DFT results

rev-vdW-DF2//r2SCAN+rVV10 run on YF3 (bulk) [Pnma], etch reaction YF3(s) + pyridine(g) → YF3(py)(g) (py = pyridine) (remark: only r2SCAN+rVV10 has a lab check's verdict) finished: energy of the overall reaction per atom removed = 2.69 eV
HSE06-D3(BJ)//r2SCAN+rVV10 run on amorphous GaF3 model, reaction Ga* + 3 F* + 3 SiCl4(g) → Ga vacancy + GaCl3(g) + 3 SiFCl3(g) at a top Ga atom (originally bonded to 5 F), A = 1.39 nm² per surface cell (remark: r2SCAN+rVV10 missed its lab check on which materials etch; one site of one small amorphous model) finished: energy of the overall reaction per atom removed = 0.13 eV